{"formula": "Al8SbAs7", "sg": "No. 216", "case": "Co(Al), ordered alloy, 16e site, 3 As + 1 Sb neighbours at a mean 2.49 Å", "xc": "r2SCAN", "shortest Co–As bond length, q = 0 [angstrom]": 2.36, "cobalt displacement from the lattice site in the 0 charge state [angstrom]": 0.06, "shortest Co–As bond length, q = -1 [angstrom]": 2.39, "cobalt displacement from the lattice site in the -1 charge state [angstrom]": 0.03}